Simulation summary

AlIn₃Sc₂N₆ [P3m1], biaxially strained by +3.6% in the (0001) plane by HSE -> volume per atom 12.1 Å^3/atom
IrPtPdSi3 [P4mm] by MACE-MPA-0 (machine-learned potential) (remark: doubtful: it relaxed to a cell whose proportions differ from the given one's by over 8%) -> volume per atom 13.9 Å^3/atom
Ca2HfTiO6 [I4/m] by PET-MAD-S 1.6+D3(BJ) (machine-learned potential) -> volume per atom 11.9 Å^3/atom
ZnPt₃Sr₂Ge₄ [P4̄m2] by GGA-PBEsol -> volume per atom 19.4 Å^3/atom
Pb₂SrBaSe₄ [P2/m] by PET-MAD-S 1.6 (machine-learned potential) -> volume per atom 31.6 Å^3/atom
AlPt₈ [I4/mmm] by r²SCAN -> volume per atom 15.1 Å^3/atom
Ge₇Si [Cm], uniaxially strained by +1.5% along [100] by rSCAN -> volume per atom 22.8 Å^3/atom
Sn₃Cu₇Ag₂ [P3m1] by GGA-PBEsol -> volume per atom 14.9 Å^3/atom
TlCu₃S₆ [Cmmm] by MACE-MPA-0 (machine-learned potential) -> volume per atom 19.3 Å^3/atom
V₃Mn₅ [Cmmm] by r²SCAN (remark: doubtful) -> volume per atom 14.0 Å^3/atom
Ga₂In₄Se₅S [P3m1], at 8 GPa by PET-OMat-S+D3(BJ) (machine-learned potential) -> volume per atom 23.0 Å^3/atom
Hg₃BeS₄ [P4̄3m] by DFT-LDA -> volume per atom 21.3 Å^3/atom
Cd₂Ca₆N [Fm3̄m], biaxially strained by -0.5% in the (111) plane by r²SCAN -> volume per atom 28.4 Å^3/atom
PdIrScB₂ [I4̄m2] by GGA-PBEsol -> volume per atom 12.0 Å^3/atom
AlPd₇ [I4/mmm] by MACE-MPA-0 (machine-learned potential) -> volume per atom 15.2 Å^3/atom
Cs2NaNF6 [Fm-3m], at 3 GPa by r2SCAN+D4+SOC -> volume per atom 14.7 Å^3/atom
Rh4LiGaGe2 [P4/mmm] by GGA-PBEsol -> volume per atom 13.2 Å^3/atom
NiLa₄O₈ [Cmmm], uniaxially strained by +0.5% along [001] by r²SCAN -> volume per atom 13.8 Å^3/atom
Ni₂PdPt₃Fe₆ [P4/mmm] by GGA-PBEsol -> volume per atom 12.6 Å^3/atom
Mo4Rh8Co3Ni [Cm], +2% biaxial strain in the (010) plane by MACE-MPA-0 (machine-learned potential) -> volume per atom 13.9 Å^3/atom
ZnCd₅MgTe₇ [R3m], uniaxially strained by +1% along [112̄0] by r²SCAN -> volume per atom 34.2 Å^3/atom
AgSe₂Br₆ [P1̄], at 1 GPa by rev-vdW-DF2 -> volume per atom 28.8 Å^3/atom
AgNb [P4/nmm] by GGA-PBEsol -> volume per atom 17.4 Å^3/atom
PdWZr₆ [I4/mmm] by mBEEF -> volume per atom 20.5 Å^3/atom